vdW-DF-cx run on BaAu2ZnGa (I-4m2) finished: formation enthalpy = -0.53 eV per atom
r²SCAN run on cubic Hf3N4 (I-43d) finished: lowest ω_opt(Γ) (< 0 if imaginary) = 91.38 cm^-1
PET-OMAD-S (machine-learned potential) run on CdZn₅S₃Te₃ (P3m1, #156) finished: atomic volume = 24.4 Å³ per atom
r²SCAN run on Mn2AlGe (I4mm) finished: atomic volume = 13.3 Å³ per atom
HISS+SOC run on BaSbO₃ (R3̄, #148), -0.75% biaxial strain in the (11-20) plane finished: atomic volume = 14.8 Å³ per atom
BEEF-vdW run on TaMnRh₂ (P4/mmm, #123) finished: magnetic moment per atom = 0.89 μB/atom
HSE06 run on Na2CoSnO4 (P2/m) finished: computed energy band gap = 2.93 eV
PBEsol run on Mg₃HgZn₄Te₈ (P3m1, #156) finished: incompressibility = 42 GPa
r2SCAN+D3(BJ) run on NbSn₂PtSe₈ (P2/m, #10), on the lattice of NbSn2PtS8 finished: lowest ω_opt(Γ) (< 0 if imaginary) = -91.06 cm^-1
HISS run on Pb₃HgSeTe₃ (Amm2, #38) (remark: without LO-TO splitting) finished: top zone-centre optical mode = 145 cm^-1
PBEsol+D3 run on GeSi5N8 (F-43m), +0.8% uniaxial strain along [111] finished: computed energy band gap = 3.34 eV
PBEsol run on AlTaPt₂ (Pmm2, #25) (remark: without LO-TO splitting) finished: top zone-centre optical mode = 265 cm^-1